1. C2H4* on Si-terminated TiSi2(021) (C49 phase, cell with a < c < b): optB88-vdW//rev-vdW-DF2 (remark: the same calculation in rev-vdW-DF2 missed its lab check) adsorption energy (negative values indicate binding) -1.13 eV, formation energy referenced to gas-phase CH4 and H2 1.19 eV